Computed values

When a neutral calcium monovacancy (VCa) (14-fold site) in orthorhombic Ca₃Pt₃Cu (Cmcm) (42-atom cell) is calculated with DFT-PBEsol, the near-Fermi-level density of states (DOS, window half-width ≈ 0.4 eV) is 0.434 states/eV per atom.

When tetragonal NbIr₂ (I4₁/amd) is calculated with LDA (VWN), the near-Fermi-level density of states (DOS, window half-width ≈ 0.4 eV) is 0.621 states/eV per atom.

We ran DFT-PBEsol on a copper dopant on a platinum site (CuPt) in tetragonal MnPtNi₂ (I4̄m2) (1 in 8) and found that its near-Fermi-level density of states (DOS, window half-width ≈ 0.4 eV) is 1.207 states/eV per atom, its total spin moment per cell is 0.089 Bohr magnetons and its maximum local spin moment is 3.123 Bohr magnetons.

We ran DFT-PBEsol on rhombohedral BaCu₄As₂ (R3̄m) and found that its near-Fermi-level density of states (DOS, window half-width ≈ 0.4 eV) is 0.291 states/eV per atom.

When tetragonal Hf₃TaRu₂ (P4/mmm) is calculated with DFT-PBEsol, the near-Fermi-level density of states (DOS, window half-width ≈ 0.4 eV) is 0.637 states/eV per atom.

We ran DFT-PBEsol on monoclinic Si₈C₅Ge₃ (Cm) (remark: doubtful: it relaxed to a cell whose proportions differ from the given one's by over 8%) and found that its near-Fermi-level density of states (DOS, window half-width ≈ 0.4 eV) is 0.150 states/eV per atom.

We ran vdW-DF3-opt2 on monoclinic LaRhSn₂ (C2/m) and found that its near-Fermi-level density of states (DOS, window half-width ≈ 0.4 eV) is 0.506 states/eV per atom.

When a lithium dopant on a gold site (LiAu) in tetragonal BaMg₂Au₂ (I4/mmm) (1 in 10) is calculated with DFT-HSE06, the near-Fermi-level density of states (DOS, window half-width ≈ 0.4 eV) is 0.453 states/eV per atom.

When a selenium dopant on a sulfur site (SeS) (next to 2 Mn and 1 Ta) in a sheet of TaMn₂S₆ (1 in 18) is calculated with AM05, the near-Fermi-level density of states (DOS, window half-width ≈ 0.4 eV) is 0.411 states/eV per atom, the near-E_F spin polarization is -46.75 %, the total spin moment per cell is 14.62 Bohr magnetons and the maximum local spin moment is 2.491 Bohr magnetons.

We ran DFT-HSE06 on A15 Nb₃Te and found that its near-Fermi-level density of states (DOS, window half-width ≈ 0.4 eV) is 0.399 states/eV per atom.

We ran DFT (LDA) on a palladium dopant on a zinc site (Pd_Zn) in tetragonal ZnV₂O₄ (I4₁/amd) (1 in 4) (remark: not the ground state) and found that its near-Fermi-level density of states (DOS, window half-width ≈ 0.4 eV) is 0.716 states/eV per atom, its near-E_F spin polarization is 71.64 %, its total spin moment per cell is 13.27 Bohr magnetons and its maximum local spin moment is 1.624 Bohr magnetons.

When AgCuSnTe3 (P21/m) is calculated with r2SCAN-L, the near-Fermi-level density of states (DOS, window half-width ≈ 0.4 eV) is 0.512 states/eV per atom.

We ran DFT (LDA) on a neutral gallium-on-silver antisite (GaAg) in rhombohedral Ag₃GaBi₃S₈ (R3̄m) (30-atom cell) and found that its near-Fermi-level density of states (DOS, window half-width ≈ 0.4 eV) is 0.125 states/eV per atom.

We ran HSE06+D3(BJ) on monoclinic Pd₃Nb₆S₁₆Br₂ (Cm) (close pair) and found that its near-Fermi-level density of states (DOS, window half-width ≈ 0.4 eV) is 0.167 states/eV per atom.

When a nickel dopant on an iridium site (NiIr) (next to 12 Ir) in hexagonal Ir₃Co (P6̄m2) (1 in 27) is calculated with DFT-PBEsol, the near-Fermi-level density of states (DOS, window half-width ≈ 0.4 eV) is 1.172 states/eV per atom, the near-E_F spin polarization is 1.24 %, the total spin moment per cell is 17.18 Bohr magnetons and the maximum local spin moment is 1.674 Bohr magnetons.

We ran TM on a neutral rhodium-on-palladium antisite (RhPd) in tetragonal Y₄Rh₃Pd (P4/mmm) (32-atom cell) and found that its near-Fermi-level density of states (DOS, window half-width ≈ 0.4 eV) is 0.523 states/eV per atom.

When Ga substituting for Nb in NbO (Pm-3m) (1 in 12) is calculated with DFT-PBEsol, the near-Fermi-level density of states (DOS, window half-width ≈ 0.4 eV) is 0.354 states/eV per atom.

When HfIn2 (P4/mmm) is calculated with DFT-HSE06, the near-Fermi-level density of states (DOS, window half-width ≈ 0.4 eV) is 0.576 states/eV per atom.

We ran DFT-r2SCAN on tetragonal Ti₄In₂C (I4₁/amd) and found that its near-Fermi-level density of states (DOS, window half-width ≈ 0.4 eV) is 0.728 states/eV per atom.

We ran OFR2 on a neutral calcium-on-copper antisite (CaCu) in tetragonal CaMg₂Cu₂ (I4/mmm) (25-atom cell) and found that its near-Fermi-level density of states (DOS, window half-width ≈ 0.4 eV) is 0.513 states/eV per atom.

When an iodine dopant on a tellurium site (ITe) in trigonal HfTiSe₃Te (P3m1) (1 in 4) is calculated with HSE06+D3(BJ), the near-Fermi-level density of states (DOS, window half-width ≈ 0.4 eV) is 0.327 states/eV per atom.

When a copper dopant on a gold site (CuAu) in orthorhombic AuAg₂ (Fddd) (1 in 8) is calculated with rev-vdW-DF2, the near-Fermi-level density of states (DOS, window half-width ≈ 0.4 eV) is 0.289 states/eV per atom.

When Sc substituting for La in Mg2LaPd2 (I4/mmm) (1 in 5) is calculated with DFT-r2SCAN, the near-Fermi-level density of states (DOS, window half-width ≈ 0.4 eV) is 0.504 states/eV per atom.

We ran DFT-HSE06 on a titanium dopant on a tantalum site (TiTa) in rhombohedral TaWMoP₃ (R3) (1 in 4) and found that its near-Fermi-level density of states (DOS, window half-width ≈ 0.4 eV) is 0.382 states/eV per atom.